DFT results

formula  space group  case  functional  remark  result
Au2Al3  P-3m1  -  r²SCAN+D3(BJ)  -  density of electronic states g(E) within roughly 0.2 eV on either side of the Fermi level 0.253 states/eV per atom; direction-averaged Drude plasma frequency 6.819 eV; ab-plane unscreened plasma frequency 7.101 eV; unscreened plasma frequency along c 6.217 eV; directionally averaged resistivity–mean free path product 11.82 10⁻¹⁶ Ω m²; basal-plane resistivity scaling figure of merit (ρ0λ) 11.04 10⁻¹⁶ Ω m²
Cs4Sn3PbSb4  P3m1  -  hybrid DFT (HSE06)  -  maximum phonon frequency at Γ (simulation cell) 162.7 1/cm; enthalpy of mixing ΔH_mix from the P3m1 end members CsSnSb and CsPbSb 0.833 meV/atom
B2 ruthenium aluminide  -  -0.5% biaxial strain parallel to (110)  DFT (PBEsol)  -  density of electronic states g(E) within roughly 0.2 eV on either side of the Fermi level 0.771 states/eV per atom; mean magnitude of the group velocity on the Fermi surface 5.709 10⁵ m/s; direction-averaged Drude plasma frequency 7.908 eV; directionally averaged resistivity–mean free path product 5.516 10⁻¹⁶ Ω m²; energy difference ΔE with respect to the unstrained lattice 0.874 meV/atom; mean in-plane stress (negative in compression) -2.191 GPa
ordered Si0.5Ge0.5O2  P2221  (2+2) SL  HSE06+BSE  -  binding energy of the lowest Q = 0 exciton 1.680 eV; photon energy of the first optically allowed exciton resonance 4.830 eV; refractive index n at 589 nm with electron-hole interaction 1.625
ordered Hf0.5Ti1.5Zn  P-3m1  with the lattice vectors of HfTi3Al2  DFT (PBEsol)  -  density of electronic states g(E) within roughly 0.2 eV on either side of the Fermi level 1.495 states/eV per atom; spin polarisation near the Fermi level -10.54 %; maximum site-projected spin moment 0.464 μB
ZrFe5  F-43m  at 5 gigapascals  DFT (PBEsol)  without LO-TO splitting  highest optical phonon frequency at Γ 430 1/cm
ordered GaP0.5As0.5  P3m1  -  PBEsol on HSE06 bands+SOC  -  300 K ab-plane hole mobility μh 705.2 cm²/Vs; hole mobility μh along [001] at 300 K 212.7 cm²/Vs; average hole mobility in the strained plane at 300 K 705.2 cm²/Vs; component of the hole mobility tensor normal to the strained plane at 300 K 212.7 cm²/Vs
Hf2Mo  Cmcm  +2% strain applied along the [010] axis  LAK  -  density of electronic states g(E) within roughly 0.2 eV on either side of the Fermi level 1.079 states/eV per atom
AgZnSH  R-3m  -  r²SCAN+D3(BJ)-ATM+SOC  -  cell volume per atom 15.2 Å³ per atom
SrMg3SnN4  Cm  +2.25% biaxial strain parallel to (001)  SevenNet-0 (machine-learned potential)  -  wavenumber of the lowest-lying optical phonon at the Brillouin zone centre (negative if imaginary) 52.47 1/cm
BiCuO4  Cmmm  -0.5% biaxial strain in the (001) plane  hybrid DFT (HSE06)  -  cell volume per atom 11.4 Å³ per atom
HfSiCSn  P3m1  -  DFT (r2SCAN)  -  wavenumber of the lowest-lying optical phonon at the Brillouin zone centre (negative if imaginary) 26.12 1/cm
MgPd5  Cmmm  -  hybrid DFT (HSE06)  -  cell volume per atom 15.1 Å³ per atom
SnPtTe4  P2/m  -  DFT (LDA)  -  E_form -0.17 eV atom⁻¹
La2CuO2  I4/mmm  with the lattice vectors of La2ZnO2  DFT (r2SCAN)  -  density of electronic states g(E) within roughly 0.2 eV on either side of the Fermi level 0.351 states/eV per atom; direction-averaged Drude plasma frequency 2.947 eV; ab-plane unscreened plasma frequency 3.592 eV; unscreened plasma frequency along c 0.500 eV; directionally averaged resistivity–mean free path product 26.86 10⁻¹⁶ Ω m²; basal-plane resistivity scaling figure of merit (ρ0λ) 18.06 10⁻¹⁶ Ω m²
Cs2MgH4  I4/mmm  -  r²SCAN+D4  -  theoretical band-gap energy 3.55 eV
Pb2AlTaO6  Fm-3m  -2% biaxial strain parallel to (001)  DFT (r2SCAN)  -  cell volume per atom 11.9 Å³ per atom
LiIBr2  P63/mmc  -  DFT (PBEsol)  -  cell volume per atom 30.3 Å³ per atom
La3AuGa2  P4/mmm  -2.25% biaxial strain parallel to (001)  hybrid DFT (HSE06)  -  cell volume per atom 26.8 Å³ per atom
SrCaRhGa  R3m  -  hybrid DFT (HSE06)  -  density of electronic states g(E) within roughly 0.2 eV on either side of the Fermi level 0.608 states/eV per atom; mean magnitude of the group velocity on the Fermi surface 5.039 10⁵ m/s
ScGaAl  Pmma  -  hybrid DFT (HSE06)  -  E_form -0.57 eV atom⁻¹
Sn5SiC6  Cm  -  PET-OMat-S (machine-learned potential)  -  E_form 0.79 eV atom⁻¹
Ta2W2O11  R-3m  -  r²SCAN+D3(BJ)  doubtful  directional harmonic mean hole mass ⟨1/mh*⟩⁻¹ 2.254 mₑ
Sc2ZnIn  P4/mmm  -  DFT (PBEsol)  -  cell volume per atom 19.7 Å³ per atom